crystal	symmetry	system	method	remark	⁴⁵Sc isotropic hfc constant [MHz]	⁴⁵Sc dipolar hyperfine coupling constant T (A_∥ = a_iso + 2T) [MHz]
monoclinic HfO2	P21/c	Sc on Hf's site next to a vacancy of O, charge +2, spin 1/2, on the O site with 3 Hf at a mean 2.08 Å, about C1 symmetry, nucleus: Sc with 6 O at 2.04 to 2.17 Å, part of the defect, 2.17 Å from the atom with the most spin	DD-PBE0 on HSE06 geometries	transition-metal guests' couplings missed their lab check	-12.3	1.68
wurtzite aluminum nitride	-	complex formed by hydrogen at an interstitial site and a substitutional scandium impurity at the aluminum site, charge 0, spin 1/2, about Cs symmetry, nucleus: Sc with 1 H at 2.03 Å and 4 N at 2.05 to 2.11 Å, part of the defect, 2.03 Å from the atom with the most spin	DD-PBE0 on HSE06 geometries	transition-metal guests' couplings missed their lab check; this charge is never the stable one	-16.8	12.2